Computed values

r²SCAN predicts that phosphorus segregated at the Ir(111)∥N-terminated wz-AlN(0001̄) coincidence interface (1 solute per 0.77 nm², 4:3 surface unit cell match, twist angle 30°, AlN strain 1% and 1%) (remark: not checked against measurements; an idealized interface, with no sites tried inside the AlN; the fracture surfaces are metastable; includes a transfer of charge that parted faces wouldn't have) has a surface segregation energy E_seg^surf relative to substitution in bulk Ir, solute on the AlN fracture surface (negative if bound) of -3.87 eV. r²SCAN predicts that W solute at the Σ9(114)[11̄0] STGB in fcc Ir (Γ = 1/1.25 atoms/nm²) (remark: not checked against measurements; the parted cell's thin grains changed as it relaxed) has a free-surface segregation energy, ΔE_seg^FS, relative to substitutional solute in bulk Ir, for the lowest-energy site on either fracture surface (negative = segregation favored) of -0.42 eV. r2SCAN+rVV10 gives Al at the coincidence interface of Ir(111) with two sheets of graphene (one solute atom per 0.83 nm², matched at 13:16 surface cells, rotated by 13.9°, graphene strained by -0.5% and -0.5%) (remark: not checked against measurements; an idealized interface, with no sites tried inside the graphene) a free-surface segregation energy of a solute from a substitutional site in bulk Ir to the Ir fracture surface (negative if bound) of -0.56 eV.